crystal & symmetry & functional & result \\
\hline
W$_2$PbO$_8$ & P2/c & HSE06 & calculated smallest direct band-gap energy E$_g$,dir 3.10 eV; D$_{calc}$ 8.16 g/cc; E$_{hull}$ (compound itself excluded from the hull) 125 meV/atom \\
Ti6Re5Sn & Immm & r2SCAN, from the optical spectrum & plasma frequency of the Drude term 3.15 eV \\